Calculated properties

formula & symmetry & system & method & result \\
\hline
rhombohedral MgZn4S5 (magnesium zinc sulfide) & R3m, rhombohedral & (11-20) slab, 7.8 Å thick film & r²SCAN & surface energy 0.53 J/m2 \\
trigonal CdHg2Te3 (cadmium mercury telluride) & P3m1, trigonal & (11-20) slab, 4.6 Å thick film & GGA-PBEsol & ionization potential 5.12 eV \\